DFT results

We ran DD-PBE0 on HSE06 geometries on the sulfur-carbon pair (S_Si–C_i) in Si-I (charge +1, spin 1/2, about Cs symmetry, nucleus: Si with 4 Si at 2.35 to 2.36 Å, 3.37 Å from the atom with the most spin, mean of 2 alike) (remark: the isotropic part lacks core polarization) and found that its isotropic hyperfine constant a(²⁹Si) is -14.3 MHz and its anisotropic part b of the silicon-29 hyperfine interaction (where A∥ = a + 2b) is -4.48 MHz.
We ran DD-PBE0 on HSE06 geometries on the vacancy-hydrogen pair (V_C–H_i) in 3C-CSi (space group No. 216) (3C polytype, charge 0, spin 1/2, about C2v symmetry, nucleus: Si with 4 C at 1.87 to 1.89 Å, 3.0 Å from the atom with the most spin, mean of 4 alike) (remark: the isotropic part lacks core polarization) and found that its isotropic hyperfine constant a(²⁹Si) is -14.8 MHz and its anisotropic part b of the silicon-29 hyperfine interaction (where A∥ = a + 2b) is -1.23 MHz.
We ran r2SCAN on HSE06 geometries on S on N's site in beta-Si3N4 (space group P63/m) (charge -2, spin 1/2, on the N site with 3 Si at a mean 1.74 Å, about C1 symmetry, nucleus: Si with 4 N at 1.69 to 1.75 Å, 5.46 Å from the atom with the most spin) (remark: this charge is never the stable one; the isotropic part lacks core polarization) and found that its isotropic hyperfine constant a(²⁹Si) is -20.1 MHz and its anisotropic part b of the silicon-29 hyperfine interaction (where A∥ = a + 2b) is -1.13 MHz.
We ran PBEsol on HSE06 geometries on the aluminum-nitrogen pair (Al_Si–N_O) in α-quartz O2Si (space group No. 154) (charge 0, spin 1, about C1 symmetry, nucleus: Si with 3 O at 1.59 Å and 1 N at 1.77 Å, 1.77 Å from the atom with the most spin) (remark: the isotropic part lacks core polarization) and found that its isotropic hyperfine constant a(²⁹Si) is 26.2 MHz and its anisotropic part b of the silicon-29 hyperfine interaction (where A∥ = a + 2b) is -0.84 MHz.